DFT results

When La2Cl3I3 (space group Amm2) is calculated with PBE+D3(BJ) (remark: doubtful), the hole mass (harmonic mean over directions) is 0.820 m_e.

When GeSi3 (space group No. 115) is calculated with GGA-PBEsol (remark: doubtful: the gap is so narrow that the bands may be inverted), the hole mass (harmonic mean over directions) is 0.180 m_e.

When Mg2TeSe (space group No. 187) is calculated with GGA-PBEsol (remark: doubtful), the hole mass (harmonic mean over directions) is 0.325 m_e.

When CdZn2Sc2O6 (space group No. 160) is calculated with GGA-PBEsol, the hole mass (harmonic mean over directions) is 1.042 m_e.

When Rh2O3(II)-type gallium(III) oxide (biaxially strained by -1.2% in the (001) plane) is calculated with GGA-PBEsol (remark: doubtful), the hole mass (harmonic mean over directions) is 1.803 m_e.

We ran GGA-PBE on In4Al3P3As4 (space group No. 160) (biaxially strained by -1% in the (0001) plane) (remark: doubtful: the gap is so narrow that the bands may be inverted) and found that its hole mass (harmonic mean over directions) is 0.112 m_e.

When TiSi2C3 (space group No. 36) is calculated with GGA-PBEsol, the hole mass (harmonic mean over directions) is 1.342 m_e, the shear modulus (Hill average) is 94.37 GPa, the Young's modulus (Hill average) is 244.4 GPa, the Poisson's ratio (Hill average) is 0.295 and the longitudinal speed of sound in a polycrystal is 9.625 km/s.

We ran GGA-PBE on CaH12O6Br2 (space group No. 150) and found that its hole mass (harmonic mean over directions) is 1.328 m_e.